Calculated properties

Cu2MoTi (#99); PBEsol; D_calc 8.229 g/cm³; mean nearest-neighbour distance 2.591 Å; a-axis lattice constant 3.144 Å; lattice constant c 5.531 Å; average distance from the Mo site to its 10 nearest neighbors 2.668 Å
GaO7ScSi2 (#5); PBEsol; hole effective mass mh* harmonically averaged over directions 2.168 m0
Al2AsSb (#160); r2SCAN+D3(BJ) (remark: doubtful: it includes the strain energy of another functional's geometry); formation energy -0.38 eV per atom
Nb7NiSi8 (Pm); MACE-MPA-0 (machine-learned potential); compression modulus 176 GPa
InO6Sc3 (#146); PBE (remark: doubtful); hole effective mass mh* harmonically averaged over directions 2.277 m0
face-centered cubic ruthenium; CHGNet 0.3.0 (machine-learned potential); vL (polycrystal) 5.337 km/s; shear sound speed (polycrystalline) 1.911 km/s; Debye temperature (elastic) 268.3 K; vs measured: Ru (A3, P63/mmc): Debye temperature 580 K; Ru (hcp, P63/mmc): longitudinal speed of sound 6530 m/s (293 K), transverse speed of sound 3740 m/s
NbW2Mo (Pm), +1.5% uniaxial strain along [100]; PBEsol; DOS within ~0.2 eV of EF 0.421 states/eV per atom; Fermi velocity averaged over the Fermi surface 7.489 10⁵ m/s
KBiSn2O6 (Fm-3m); MACE-MPA-0 (machine-learned potential) (remark: without LO-TO splitting); highest-frequency Γ mode without LO–TO splitting 820 cm-1